First-principles data

When Pb4SSeTe2 (Imma, no. 74) (shear strain of +4.5% between the [010] and [001] directions) is calculated with r2SCAN meta-GGA, the conduction-band effective mass is 0.15 m₀.

We ran rev-vdW-DF2 on C16H4F10N4 (P-1, no. 2) (external pressure of 1 GPa) and found that its conduction-band effective mass is 2.84 m₀.

When cinnabar-type mercury selenide (shear strain of +2.4% between the [11-20] and [1-100] directions) is calculated with TASK, the conduction-band effective mass is 0.45 m₀. Measurements on unstrained HgSe (zinc blende, F-43m) find an electron mass of 0.03 m_e.

We ran r2SCAN meta-GGA on sodium pyrosilicate (Na6Si2O7) (P2/c, no. 13) and found that its conduction-band effective mass is 0.49 m₀.

When Mg4ZnS5 (R-3m, no. 166) is calculated with r2SCAN meta-GGA, the conduction-band effective mass is 0.38 m₀.

We ran HSE06 hybrid DFT on rhombohedral ScCuO2 and found that its conduction-band effective mass is 0.68 m₀.

When Al3BN4 (R3m) is calculated with GGA-PBEsol, the conduction-band effective mass is 0.38 m₀.

When Hg3Mg5S7Se (P3m1) is calculated with rSCAN, the conduction-band effective mass is 0.19 m₀.